formula & space group & system & functional & remark & result \\
\hline
gaseous Nb(NtBu)Br2 & - & name: dibromo(tert-butylimido)niobium & ωB97M-V//ωB97X-D3(BJ) & - & Nb 4d AO contribution to the excess-electron MO (optimized anion) 83 %; Br 4p AO contribution to the excess-electron MO (optimized anion) 13 %; rms radius of the anion orbital holding the extra electron after geometry relaxation 1.5 Å \\
gaseous HfF2 & - & name: hafnium difluoride & B2GP-PLYP-D3(BJ)//ωB97X-D3(BJ) & not checked against measurements; the spin-orbit correction may lower a closed shell slightly too much & vertical IP 7.94 eV; adiabatic IP 7.68 eV; vertical first electron affinity 0.68 eV; electron affinity E(optimized neutral) − E(optimized anion) 0.83 eV \\
Ag_Co defect 0.1 Å beneath the Co/Si-terminated (100) surface of CoSi & - & - & BEEF-vdW on rescaled rev-vdW-DF2 geometries & the same calculation in rev-vdW-DF2 missed its lab check on pure metals & E_seg (vs. equivalent site 4.3 Å deep, negative when this site is preferred) -2.34 eV \\
bare α-Al₂O₃ (0001) substrate & - & C atom (bonded to 2 F and C, and to Al of the surface) of intact adsorbed hexafluorobutadiene, surface coverage 0.73 nm⁻² & r2SCAN on r2SCAN+rVV10 geometries & - & C Bader charge (ground state) 0.78 e; Bader atomic charge q(C) in the core-hole final state, hole charge counted 0.13 e; Bader electrons gained by the adsorbate upon core-hole creation (overestimates the charge transfer) 0.20 \\
HfO₂, tetragonal, S.G. P42/nmc, cation sites 3.12% Al and 3.12% Nb & - & zero stress, one Hf₃₀AlNbO₆₄ special quasirandom structure (SQS) & LDA & not checked against measurements; the cell is held, and may deform if free & direction-averaged optical permittivity 5.22 \\
RhSi & Pnma & N at a vacancy trap on the Rh sublattice & PBEsol on rescaled r2SCAN geometries & not checked against measurements & log10 of the vacancy concentration per host atom required to trap 50% of the N at 100 °C -28.5; log10 of the vacancy concentration per host atom required to trap 50% of the N at 400 °C -15.9; log10 of the vacancy concentration per host atom required to trap 50% of the N at 800 °C -10.1 \\
wurtzite CoO(0001) with 5.7 bridging OH per nm² (a model of cobalt's native oxide), carrying the product of MoCl5 → MoCl4* + Cl* & - & reaction MoCl4* + H2 → MoHCl3* + HCl, lateral cell area: 1.40 nm² & optB88-vdW//r2SCAN+rVV10 & not checked against measurements; a lower path may exist; a spin crossing wasn't calculated; the precursor's own reaction is doubtful; this method nearly closes the oxide's gap & E_a from the adsorbed state 0.87 eV; ΔE_TS (vs. separated reactants) 0.87 eV \\
Zr at the Cu/β-Si₃N₄ coincidence phase boundary, (111) plane of Cu against (0001) plane of β-Si₃N₄ & - & solute coverage 1 atom per 0.50 nm², 9:1 coincidence cell, 0° rotation, Si₃N₄ strained -0.3% and -0.3% & r2SCAN & not checked against measurements; an idealized interface, with no sites tried inside the Si3N4; the conductor would break within itself first; the fracture surfaces are metastable & surface segregation energy E_seg^surf relative to substitution in bulk Cu, solute on the Cu fracture surface (negative if bound) -0.53 eV \\
parallel bilayer InSe sliding from the AbbA BccB to the AbbA CaaC configuration & - & out-of-plane pressure of 2 GPa, stacking labeled bottom to top, anions in uppercase & optB86b-vdW & the same calculation in r2SCAN+rVV10 missed its lab check; sensitive to the choice of valence shells & shear domain wall thickness in the FK model 2.27 nm \\
wurtzite AlN(0001) thin film sandwiched between NbN(110) electrodes under short-circuit conditions & - & thickness 8 cation planes, B1-NbN strained in plane to the ferroelectric, atomically sharp interfaces, monodomain & TASK on r2SCAN+rVV10 geometries & the same calculation in r2SCAN+rVV10 missed its lab check; includes any change in the interface's bonding & electron barrier change ΔΦ_n upon polarization switching (away from the electrode minus toward it) 0.83 eV \\
elementary step RuH(PF₂)₂(PF₃)₂* + * → RuH(PF₂)₂(PF₃)* + PF₃* on Ru(0001) & - & - & harmonic transition-state theory on r2SCAN+rVV10//rev-vdW-DF2 & the same calculation in rev-vdW-DF2 missed its lab check on barriers; the barrier may be far too high, as the path may not begin at the reactant's lowest pose; the path may not begin at the reactant's pose & log10 of the reverse rate constant in s⁻¹ at 300 °C, per site at unit coverages 4.0 \\
bare Cu(111) & - & reaction [C4H8S]H* + RuO4 → [C4H8S]ORuO2(OH)* at a full inhibitor layer of butanethiol (bound by BuSH → C4H9S* + ½ H2; 6.1 per nm²), 1.48 nm² cell & optB88-vdW//r2SCAN+rVV10 & not checked against measurements; an unconfirmed saddle & ΔE_TS (vs. separated reactants) 0.38 eV \\